At the rev-vdW-DF2 level, Ac2PbI2 (No. 164) shows a theoretical density of 6.90 g/cm³.
According to r²SCAN, SnNiGe (No. 166) has a theoretical density of 7.80 g/cm³, a formation energy ΔEcp relative to the most competing phases of 86 meV per atom, a cohesive energy (E_coh) of 4.02 eV/atom and a N(EF) of 0.39 per eV per atom.
At the r²SCAN level, NbLaSi (No. 129) shows a theoretical density of 6.15 g/cm³ and a N(EF) of 0.55 per eV per atom.
According to GGA-PBE, the (110) face of AuHf (No. 129) has a vacuum work function of 4.40 eV.
At the counterpoise-corrected MP2/CBS with CCSD(T) correction for pairs level, (HF)2(HBr)2(H2O) shows a non-pairwise share of the interaction of 37.3 % and a binding energy of the most weakly bound molecule of 18.5 kJ mol⁻¹.
According to r²SCAN, MgK3H5 (No. 123) has a V/N of 17.1 Å³ per atom.
At the VASP (PBE) level, Au grown on −2%-strained Pd(100) at 318 K and a deposition rate of 0.05 ML/s shows a step-descent barrier of 0.488 eV, a log₁₀ of the surface density of islands in 1/cm² of 12.54, an exposed seed area fraction after 1 ML of deposition of 3.53 % and a fraction of atoms intermixed into the seed by exchange of 0.0 %.
According to r²SCAN, the (110) face of ScYGe2 (No. 59) has a γ_surf of 1.04 J m-2.